Calculated properties

formula & case & functional & remark & average Born effective charge of Zn along the a axis [e] & mean zinc dynamical effective charge along the b axis [e] & mean Zn Born charge Z* parallel to the c axis [e] & average Born effective charge of Ta along the a axis [e] & mean tantalum dynamical effective charge along the b axis [e] & mean Ta Born charge Z* parallel to the c axis [e] \\
\hline
anatase-type TiO2 with Ti-site co-doping by 2 Zn and 4 Ta per 12 formula units & lowest arrangement found, stress-free, space group P-1, the ideal anatase cell's axes a ≤ b & PBEsol on r2SCAN+rVV10 geometries & not checked against measurements & 2.66 & 2.75 & 2.85 & 6.67 & 7.32 & 6.32 \\